DFT results

At the GGA-PBEsol level, K2AgBr3 [P-3m1] shows a stiffness matrix element C33 of 32.48 GPa, a stiffness matrix element C44 of 12.75 GPa, a Hill-averaged Poisson ratio of 0.381, a polycrystalline longitudinal elastic wave velocity vl of 2.865 km/s, an isotropic aggregate VS of 1.258 km/s and an elastic Debye temperature θD of 136.0 K.